Computed values

At the DFT-PBEsol level, Sr<sub>2</sub>HfTiO<sub>6</sub> (space group #87) shows a formation enthalpy of -3.39 eV/atom. According to r²SCAN+rVV10, Sn<sub>2</sub>Pb<sub>5</sub>GeTe<sub>2</sub>Se<sub>6</sub> (space group #8) (remark: doubtful: it includes the strain energy of another functional's geometry) has a formation enthalpy of -0.46 eV/atom. At the optB88-vdW level, Hf<sub>3</sub>ZrN<sub>4</sub> (space group #47) (remark: doubtful: it includes the strain energy of another functional's geometry) shows a formation enthalpy of -2.11 eV/atom. At the DFT (LDA) level, an atomically thin sheet of iridium tribromide (IrBr<sub>3</sub>) (space group #12) (thickness 1 layer) (remark: doubtful: it includes the strain energy of another functional's geometry) shows a formation enthalpy of -0.57 eV/atom. According to PBE+D3(BJ), In2TeS (space group P3m1) has a formation enthalpy of -0.39 eV/atom. At the DFT-PBEsol level, gamma-SnF2 (space group P41212) shows a formation enthalpy of -2.24 eV/atom. When SnF2 (C2/c) is measured, the formation enthalpy is -648.5 kJ/mol (298.15 K). According to PET-MAD-S 1.6 (machine-learned potential), YScInN3 (space group I4mm) has a formation enthalpy of -1.35 eV/atom. At the TPSS level, Ga<sub>6</sub>PAs<sub>2</sub>Sb<sub>3</sub> (space group #6) (remark: doubtful: it includes the strain energy of another functional's geometry) shows a formation enthalpy of -0.21 eV/atom. According to DFT (LDA), La2MnGa6 (space group Fm-3m) (remark: doubtful: it includes the strain energy of another functional's geometry) has a formation enthalpy of -0.55 eV/atom. According to DFT-PBEsol, InGaPAs (space group #156) has a formation enthalpy of -0.25 eV/atom. According to DFT-r2SCAN, SnGe<sub>2</sub>C<sub>3</sub> (space group #44) has a formation enthalpy of 0.48 eV/atom. According to SevenNet-0 (machine-learned potential), WMo3 (space group Cmmm) has a formation enthalpy of -0.01 eV/atom.